{"formula": "Y3Pd2", "sg": "P4/mbm", "case": "(100) surface, 15.4 Å film", "xc": "HSE06", "remark": "doubtful: it includes the strain energy of another functional's geometry", "surface energy γ [J m⁻²]": 1.19}
{"formula": "Y2ScGaN4", "sg": "C2/m", "case": "(010) surface, 6.5 Å film", "xc": "MACE-MPA-0+D3(BJ) (machine-learned potential)", "surface energy γ [J m⁻²]": 2.00}
{"formula": "YZrGe", "sg": "I4/mmm", "case": "(100) surface, 8.2 Å film", "xc": "PBEsol", "surface energy γ [J m⁻²]": 1.61}
{"formula": "monoclinic CuZnGaSe3(010) surface", "sg": "Cm, No. 8", "case": "5.9-Å-thick slab", "xc": "r²SCAN", "surface energy γ [J m⁻²]": 0.44}
{"formula": "tetragonal Mg4Rh5Ge(110) surface", "sg": "P4/mmm, No. 123", "case": "8.6-Å-thick slab", "xc": "r²SCAN+D3(BJ)-ATM+SOC", "remark": "doubtful: it includes the strain energy of another functional's geometry", "surface energy γ [J m⁻²]": 1.82}
{"formula": "pyrite-type zinc dioxide(001) surface", "case": "9.8-Å-thick slab", "xc": "PBEsol", "surface energy γ [J m⁻²]": 0.70}
{"formula": "tetragonal V3Cr(110) surface", "sg": "P4/mmm, No. 123", "case": "4.1-Å-thick slab", "xc": "PBEsol", "surface energy γ [J m⁻²]": 2.95}
{"formula": "tetragonal LaAg2Sn2(100) surface", "sg": "I4/mmm, No. 139", "case": "9.0-Å-thick slab", "xc": "LDA", "remark": "doubtful: it includes the strain energy of another functional's geometry", "surface energy γ [J m⁻²]": 1.20}
{"formula": "CaCo2As2", "sg": "P4/nmm", "case": "(100) surface, 6.1 Å film", "xc": "LDA", "remark": "doubtful: it includes the strain energy of another functional's geometry", "surface energy γ [J m⁻²]": 1.33}
{"formula": "tetragonal SrPt4Ga2(001) surface", "sg": "P42/mnm, No. 136", "case": "4.0-Å-thick slab", "xc": "HSE06", "remark": "doubtful: it includes the strain energy of another functional's geometry", "surface energy γ [J m⁻²]": 1.35}
{"formula": "Zr2AlC", "sg": "R-3m", "case": "(11-20) surface, 9.9 Å film", "xc": "HSEsol", "remark": "doubtful: it includes the strain energy of another functional's geometry", "surface energy γ [J m⁻²]": 2.46}
{"formula": "tetragonal CaNiSiGe2(100) surface", "sg": "I4mm, No. 107", "case": "4.2-Å-thick slab", "xc": "HSE06", "remark": "doubtful: it includes the strain energy of another functional's geometry", "surface energy γ [J m⁻²]": 0.93}